We ran DFT-r2SCAN on a Ga atom (bonded to 5 O; 3.43 Å from the defect) at an O vacancy (charge 0; the missing O was bonded to 3 In; nearest metals In at 1.9 Å, In at 2.0 Å, In at 2.1 Å, Zn at 2.9 Å and Ga at 3.4 Å) in InGaZnO$_4$ quenched into the amorphous state at 3 K ps⁻¹ (remark: such values missed their lab check; a learned potential made the glass) and found that its ⁷¹Ga quadrupole coupling constant (C_Q) is -20.9 MHz and its electric field gradient asymmetry parameter is 0.76.